At the RPBE on r2SCAN geometries level, Cu impurity in nickel monoaluminide (Pm-3m) (rich limits from the elemental reference phases or the onset of spontaneous vacancy formation, neglecting secondary compound phases) (remark: the same calculation in r2SCAN missed its lab check; this route is in doubt) shows an equilibrium activation energy of diffusion by Ni vacancies, from its most stable site (Ni-rich) of 4.38 eV and an equilibrium activation energy of diffusion by Ni vacancies, from its most stable site (Al-rich) of 2.42 eV.